DD-PBE0 on HSE06 geometries gives a scandium dopant on a hafnium site in ordered Hf₀.₅Zr₀.₅O₂ (space group Pc, No. 7) (polar orthorhombic phase, Hf and Zr in alternate (001) planes, charge 0, spin 1/2, about C1 symmetry, nucleus: O with 1 Hf at 2.02 Å, 1 Zr at 2.12 Å and 1 Sc at 2.16 Å, 2.69 Å from the atom with the most spin) (remark: a lower, rearranged state exists) a ¹⁷O A_iso of -6.15 MHz, an anisotropic ¹⁷O hyperfine coupling constant b (A∥ = a + 2b) of -8.21 MHz and a Voronoi spin population of the atom of 0.047 electrons.

hybrid DFT (HSE06) gives a ruthenium dopant on an aluminum site in corundum (aluminum oxide) (charge +1, spin 1, about C1 symmetry, nucleus: O with 3 Al at 1.89 to 2.06 Å and 1 Ru at 1.98 Å, 1.98 Å from the atom with the most spin) a ¹⁷O A_iso of -2.69 MHz, an anisotropic ¹⁷O hyperfine coupling constant b (A∥ = a + 2b) of -3.72 MHz, a C_Q(¹⁷O) of -3.17 MHz, an asymmetry parameter η of 0.84, a Voronoi spin population of the atom of 0.055 electrons and a s-orbital spin population in the atom's PAW sphere of 0.001 electrons.